DFT results

Crystal & Space group & Case & Theory & Remark & Result \\
\hline
Ag3In2GaO6 & C2/m & - & r²SCAN & - & polycrystalline shear modulus in the Voigt-Reuss-Hill approximation 36.47 GPa; VRH-averaged elastic modulus E 100.4 GPa; highest zone-center phonon frequency of the computed cell 629.4 cm^-1; energy relative to the composition-weighted average of AgInO$_2$ and AgGaO$_2$ in their R$\bar{3}$m forms 13.43 meV per atom; VRH Poisson's ratio 0.377; longitudinal sound speed in the polycrystalline material 5.062 km/s \\
TiIrGe & P6$_3$/mmc, #194 & - & r²SCAN & doubtful & electronic DOS in a window of about ±0.2 eV centered on the Fermi energy 0.564 states/eV per atom \\
Sc$_3$NiCu$_2$ & P4/mmm, #123 & - & r²SCAN & - & density 5.386 g/cm³; mean nearest-neighbour (NN) spacing 2.766 Å; lattice constant a 3.197 Å; unit cell dimension c 9.672 Å; average nearest-neighbor distance at the 14-coordinate Cu site 2.974 Å \\
GeSiC & P3m1, #156 & uniaxially strained by -3% along [0001], zero transverse strain & r²SCAN & - & frequency of the lowest Γ-point optical mode (negative values denote imaginary frequencies) 86.84 cm^-1 \\
CoAuBi3 & P21/m & +2% biaxial strain in the (001) plane & HSE06 & - & cell volume per atom 24.8 A^3/atom \\
Ti4P5 & I4/m & - & LDA & - & cell volume per atom 15.6 A^3/atom \\
TaVCo2Sb2 & P-4m2 & - & TM & - & formation energy from the elements -0.24 eV/atom \\
Hf$_8$AlPb$_3$ & P422, #89 & - & HSE06 & - & electronic DOS in a window of about ±0.4 eV centered on the Fermi energy 0.388 states/eV per atom; highest zone-center phonon frequency of the computed cell 325.2 cm^-1 \\
AlNiP & P63/mmc & on the lattice of MgNiP & SCAN & - & electronic DOS in a window of about ±0.2 eV centered on the Fermi energy 0.499 states/eV per atom; largest on-site spin moment 0.000 Bohr magnetons \\
In$_2$AlGaSe$_6$ & P1, #1 & - & PBEsol & doubtful & ε$_s$ 12.1 \\
NiCu$_2$Si & I4/mmm, #139 & - & vdW-DF3-opt2 & without LO-TO splitting & top zone-centre optical mode 280 cm^-1 \\
Rb$_5$AuI$_4$ & I4/mmm, #139 & - & LDA & - & cell volume per atom 43.7 A^3/atom \\